At the PET-OMat-S (machine-learned potential) level, neutral Pd_Cu in CuPd5As (space group P4/mmm, tetragonal) (28-atom cell, from the pure elements) shows an energy of formation of 0.12 eV.
At the PBEsol level, a neutral Pd-on-In antisite in Mg3Rh2PdIn3 (space group P-62m) (27-atom cell, from the pure elements) shows an energy of formation of 0.16 eV.
At the PET-OMAD-S (machine-learned potential) level, a neutral C vacancy in Ge4SiC (space group I-4m2) (30-atom cell, from the pure elements) shows an energy of formation of -0.96 eV.
According to PBEsol, neutral V_O (site 1 of 3) in Ruddlesden-Popper Al2Gd2SrO7 (48-atom cell, from the pure elements) has an energy of formation of 6.72 eV.
According to vdW-DF-cx, neutral Sn_Pd in SnPdS (space group Pca2_1, orthorhombic) (24-atom cell, from the pure elements) (remark: doubtful: it includes the strain energy of another functional's geometry) has an energy of formation of 1.61 eV.
According to r2SCAN, neutral H_i in ordered CdSe0.5Te0.5 (space group P3m1, trigonal) (36-atom cell, from the pure elements) has an energy of formation of 1.92 eV.
At the PET-MAD-S 1.6 (machine-learned potential) level, neutral V_Mo (site 1 of 2) in MoSiC2 (space group R3m, rhombohedral) (32-atom cell, from the pure elements) shows an energy of formation of 3.02 eV.
According to SOGGA, neutral V_Rh (next to 2 Co and 10 Rh) in Co2Rh7 (space group P-31m, trigonal) (27-atom cell, Rh-rich) (remark: not the ground state; doubtful: it includes the strain energy of another functional's geometry) has an energy of formation of 2.66 eV.
At the r2SCAN+D3(BJ) level, neutral V_S (site 5 of 10) in TaZrHf3S10 (space group P3m1, trigonal) (45-atom cell, from the pure elements) shows an energy of formation of 3.99 eV.
At the HSE06 level, neutral V_Se (next to 1 Cd and 3 Hg) in HgCd5S3Se3 (space group P3m1, trigonal) (48-atom cell, from the pure elements) shows an energy of formation of 2.25 eV.
At the HSE06 level, neutral Te_i in Sc8As3Te3Se (space group R-3m, rhombohedral) (30-atom cell, from the pure elements) (remark: doubtful: it includes the strain energy of another functional's geometry) shows an energy of formation of -3.57 eV.
According to PBEsol, neutral Hf_Ru in NiRuHfSi2 (space group I-4m2, tetragonal) (25-atom cell, from the pure elements) has an energy of formation of 1.99 eV.